First-principles data

At the PET-MAD-S 1.6 (machine-learned potential) level, tetragonal Ta2P (I4/mcm) shows an enthalpy of formation of -0.67 eV per atom.
At the BEEF-vdW level, tetragonal AuIn4 (I41/a) shows a DOS near EF (about ±0.2 eV) of 0.412 states/eV per atom.
According to HSE06, rhombohedral LaGaB2O6 (R-3) has a calculated bandgap energy of 6.76 eV.
At the MACE-MPA-0 (machine-learned potential) level, Sc2GeS4 (C2/m) shows a lowest ω_opt(Γ) (< 0 if imaginary) of 38.74 cm-1.
At the PBEsol level, tetragonal Mn2FeAl3 (P4/mmm) ((001) in-plane biaxial strain of +1%) (remark: doubtful) shows a strain energy per atom of 1.566 meV per atom.
According to HSE06+BSE, triclinic C4H8N3O4P (P1) (at 4.5 GPa) has a binding energy Eb of the lowest-energy direct exciton of 1.260 eV, an excitation energy of the lowest-lying bright excitonic state of 3.271 eV and a 589 nm refractive index with excitonic contributions included of 1.938.
At the r2SCAN level, rhombohedral Al6BAs7 (R3m) ((0001) in-plane biaxial strain of +2.25%) shows a calculated smallest direct gap of 0.455 eV.
According to PBEsol, trigonal Ga2AlAs2P (P3m1) has a me* of 0.12 mₑ.
According to B1WC, tetragonal LiZnCdGaSe4 (I-4) ((110) in-plane biaxial strain of +2.25%) has a calculated smallest direct gap of 2.196 eV.
According to HSE06, monoclinic LiLu2NbO6 (P21/c) (+1.6% equibiaxial strain in (010), other strain components zero) has a me* of 1.35 mₑ.
According to r2SCAN+D3(BJ), triclinic C20H16Cl4Cu4N4 (P-1) (remark: without LO-TO splitting) has a highest phonon wavenumber at q = 0 (without LO–TO splitting) of 3213 cm-1.
According to PBEsol, hexagonal CrV2WN4 (P-6m2) has a DOS near EF (about ±0.2 eV) of 0.535 states/eV per atom.
At the r2SCAN+D3(BJ) level, monoclinic TaNb5C3Te6 (Cm) shows an atomic volume of 20.0 Å³/atom.
At the WC level, tetragonal TiV5Mo2 (I4/mmm) shows a DOS near EF (about ±0.2 eV) of 1.588 states/eV per atom.
According to r2SCAN+rVV10, HfPtO4 (I41md) (remark: doubtful: it includes the strain energy of another functional's geometry) has an enthalpy of formation of -2.26 eV per atom.
At the r2SCAN level, cubic Cr3Ge (Fm-3m) ((111) in-plane biaxial strain of -0.5%) shows a total magnetic moment per atom of 0.50 μ_B/atom.
At the HISS level, Ru6In5P (Immm) shows a DOS near EF (about ±0.4 eV) of 0.346 states/eV per atom.
According to r2SCAN+D3(BJ), C10F8 (P21/c) has a calculated smallest direct gap of 3.256 eV.
According to HSE06, tetragonal V5WRu4 (P4/mmm) has a DOS near EF (about ±0.2 eV) of 0.854 states/eV per atom, a Voigt–Reuss–Hill shear modulus of 96.81 GPa, an E_Hill of 260.7 GPa, a C11 of 418.5 GPa, a C12 of 178.5 GPa and a C13 of 241.9 GPa.
At the PET-OMAD-S (machine-learned potential) level, Hf2Sn (I4/mcm) (remark: without LO-TO splitting) shows a highest phonon wavenumber at q = 0 (without LO–TO splitting) of 251 cm-1.
At the r2SCAN level, LuMn2Sn2 (I4/mmm) (-4.5% biaxial strain in the (100) plane) (remark: not the ground state) shows a total magnetic moment per atom of 0.00 μ_B/atom.
At the PBEsol level, orthorhombic Sc2TaFe (Imm2) shows an enthalpy of formation of -0.04 eV per atom.
According to PET-OMAD-S (machine-learned potential), monoclinic Y3Ga2SiGe (Cm) has a Voigt–Reuss–Hill shear modulus of 49.67 GPa, an E_Hill of 123.2 GPa, a ν (Hill average) of 0.241, a speed of sound (longitudinal, polycrystalline) of 5.059 km s⁻¹, a vt (polycrystal) of 2.956 km s⁻¹ and a Debye temperature ΘD from the average sound velocity of 352.9 K.
According to HSE06, tetragonal AsSeO (I4/mmm) (remark: doubtful: it includes the strain energy of another functional's geometry) has an enthalpy of formation of -0.23 eV per atom.